Simulation summary

We ran r²SCAN ΔSCF on a H interstitial in diamond cubic Si (charge +1, atom: Si with 1 H at 1.59 Å and 3 Si at 2.34 Å, 1.6 Å from the defect) (remark: such values missed their lab check; one k-point can split like atoms by about 0.3 eV; the frozen core may make Si's shifts 10 to 20% too large) and found that its Si 2p BE shift due to initial-state effects, relative to the perfect lattice is 1.02 eV.
When a Si atom (bonded to 4 C at 1.80 to 1.87 Å; bonded to the added C; 3.5 Å into the 4H-SiC from the interface at the C face (000-1) of 4H-SiC) at interstitial C (charge +1; spin moment 1 μB; 5.3 Å into the 4H-SiC from the interface at the C face (000-1) of 4H-SiC) in a stack of SiO2 on the (0001) and (000-1) surfaces of 4H-SiC is calculated with PBEsol ΔSCF on HSE06 geometries (remark: atoms' shifts narrowly missed their lab check; one small model of the interface; the frozen core made Si's shifts 12% too large in test molecules), the initial-state contribution to the Si 2p core-level shift relative to the mean line position inside defect-free 4H-SiC is 0.40 eV and the final-state contribution to the Si 2p core-level shift relative to the mean line inside defect-free 4H-SiC is -0.04 eV.
We ran PBEsol ΔSCF on HSE06 geometries on a Si atom (bonded to 2 O at 1.67 Å, 1 B at 1.94 Å and 1 Ge at 2.42 Å; bonded to the added B; 0.5 Å into the amorphous SiO2 from the interface) at a Si dangling bond (backed by two Si and one Ge, a centre of the Pb family) with B in place of the Si (charge -1; spin moment 1 μB; 1.1 Å into the Si0.5Ge0.5 from the interface) in a stack of Si0.5Ge0.5(001)/SiO2 heterostructure with the Si0.5Ge0.5 epitaxially strained to Si (remark: atoms' shifts narrowly missed their lab check; one small model of the interface; the alloy is an ordered stand-in; the frozen core made Si's shifts 12% too large in test molecules; includes this model's interface dipole) and found that its initial-state contribution to the Si 2p core-level shift relative to the mean line position inside defect-free Si0.5Ge0.5 is 0.26 eV and its final-state shift ΔE_fin(Si 2p) relative to the defect-free Si0.5Ge0.5 interior mean is 0.72 eV.
We ran PBEsol ΔSCF on HSE06 geometries on a Si atom (bonded to 4 O at 1.61 to 1.63 Å; 4.9 Å from the defect's centre; 5.0 Å into the amorphous SiO2 from the interface) at a Si dangling bond (backed by three O) (charge 0; spin moment 1 μB; 4.3 Å into the amorphous SiO2 from the interface) in a stack of Si0.75Ge0.25(110)/SiO2 heterostructure with the Si0.75Ge0.25 epitaxially strained to Si (remark: atoms' shifts narrowly missed their lab check; one small model of the interface; the frozen core made Si's shifts 12% too large in test molecules) and found that its initial-state term of ΔE_B(Si 2p) relative to the same atom in the defect-free model is 0.00 eV and its final-state (screening) contribution to the Si 2p binding energy shift relative to the same atom in the defect-free structure is 0.00 eV.
We ran PBEsol ΔSCF on HSE06 geometries on a Si atom (bonded to 2 O at 1.64 to 1.65 Å and 2 Si at 2.32 to 2.34 Å; 0.7 Å from the defect's centre; 0.9 Å into the Si from the interface) at a regular Si-Si bond with added H (charge 0; spin moment 1 μB; 0.5 Å into the Si from the interface) in a stack of SiO2 on Si(001) (model 3) (remark: atoms' shifts narrowly missed their lab check; one small model of the interface; the passivant doesn't stay bonded at the defect; the named bond stays whole, and another breaks; the frozen core made Si's shifts 12% too large in test molecules) and found that its initial-state component of the Si 2p binding-energy shift, referenced to the average peak position inside the pristine silicon is 0.90 eV and its final-state shift ΔE_FS(Si 2p) from the mean line inside defect-free Si is 0.67 eV.
When a Si atom (bonded to 1 O at 1.65 Å and 3 Si at 2.34 to 2.38 Å; 5.0 Å from the defect's centre; 2.3 Å into the Si from the interface) at interstitial H (charge 0; spin moment 1 μB; 0.4 Å into the Si from the interface) in a stack of Si4O5N2-on-silicon system with (001) substrate orientation is calculated with PBEsol ΔSCF on HSE06 geometries (remark: atoms' shifts narrowly missed their lab check; one small model of the interface; the frozen core made Si's shifts 12% too large in test molecules), the initial-state term of ΔE_B(Si 2p) relative to the same atom in the defect-free model is -0.01 eV and the final-state (screening) contribution to the Si 2p binding energy shift relative to the same atom in the defect-free structure is -0.01 eV.
We ran PBEsol ΔSCF on HSE06 geometries on a Si atom (bonded to 4 Si at 2.37 to 2.50 Å; 2.4 Å from the defect's centre; 2.3 Å into the Si from the interface) at a Si vacancy with added 2 H (charge -1; spin moment 1 μB; 4.3 Å into the Si from the interface) in a stack of Si3N4-on-silicon system with (001) substrate orientation (remark: atoms' shifts narrowly missed their lab check; one small model of the interface; the frozen core made Si's shifts 12% too large in test molecules) and found that its initial-state component of the Si 2p binding-energy shift, referenced to the average peak position inside the pristine silicon is -0.30 eV and its final-state shift ΔE_FS(Si 2p) from the mean line inside defect-free Si is -0.08 eV.
We ran r²SCAN ΔSCF on F on C's site next to a vacancy of Si in 4H-SiC in P63mc (4H polytype, charge -1, on the Si site with 4 C at 1.88 to 1.89 Å and the C site with 4 Si at 1.88 to 1.90 Å, atom: Si with 3 C at 1.83 to 1.84 Å and 1 F at 1.91 Å, 1.9 Å from the defect) (remark: such values missed their lab check; the frozen core may make Si's shifts 10 to 20% too large) and found that its Si 2p BE shift due to initial-state effects, relative to the same lattice site in the pristine bulk is 0.99 eV.